[r2SCAN] K2NaHgF6 (P2_1/c): principal component of the electric field gradient at the mercury site = -22.3 ×10²¹ V/m², electric field gradient asymmetry η at the mercury nucleus = 0.30, Hg quadrupolar coupling constant CQ (absolute value) = 209 MHz, highest nuclear quadrupole resonance frequency of mercury = 106 MHz
[r2SCAN] Ti2AuGa2 (P4/mbm): principal component of the electric field gradient at the gold site = -1.67 ×10²¹ V/m², electric field gradient asymmetry η at the gold nucleus = 0.00
[r2SCAN+rVV10] C15H14AuCl2NS2 (C2/c): principal component of the electric field gradient at the gold site = 8.98 ×10²¹ V/m², electric field gradient asymmetry η at the gold nucleus = 0.30
[r2SCAN] ZnAuO2 (R-3m): principal component of the electric field gradient at the gold site = -33.0 ×10²¹ V/m², electric field gradient asymmetry η at the gold nucleus = 0.00
[r2SCAN+rVV10] LaY2Sb (Cmcm): principal component of the electric field gradient at the lanthanum site = 5.28 ×10²¹ V/m², electric field gradient asymmetry η at the lanthanum nucleus = 0.59, La quadrupolar coupling constant CQ (absolute value) = 26.3 MHz, highest nuclear quadrupole resonance frequency of lanthanum = 5.42 MHz, principal component of the electric field gradient at the yttrium site = -2.97 ×10²¹ V/m², electric field gradient asymmetry η at the yttrium nucleus = 0.02
[r2SCAN] Ca2Pt3Si (P6_3/mmc): principal component of the electric field gradient at the platinum site = -20.3 ×10²¹ V/m², electric field gradient asymmetry η at the platinum nucleus = 0.55
[r2SCAN] SrAg2Au3 (P6/mmm): principal component of the electric field gradient at the gold site = -20.8 ×10²¹ V/m², electric field gradient asymmetry η at the gold nucleus = 0.78, Au quadrupolar coupling constant CQ (absolute value) = 275 MHz, highest nuclear quadrupole resonance frequency of gold = 151 MHz
[r2SCAN] SmIrSb (Pnma): principal component of the electric field gradient at the iridium site = 9.63 ×10²¹ V/m², electric field gradient asymmetry η at the iridium nucleus = 0.53, Ir quadrupolar coupling constant CQ (absolute value) = 190 MHz, highest nuclear quadrupole resonance frequency of iridium = 99.3 MHz